First-principles data

Lu$_{4}$B$_{6}$O$_{15}$ (R3) / DFT-r2SCAN (remark: without LO-TO splitting) / highest zone-center phonon frequency 1342 cm⁻¹
platinum telluride Pt$_{5}$Te$_{6}$ (R$\bar{3}$m), spin-orbit: if heavy / the bands' velocities (r2SCAN, with PBEsol's spin-orbit correction) / plasma energy in r2SCAN, with any correction for spin-orbit coupling 3.81 eV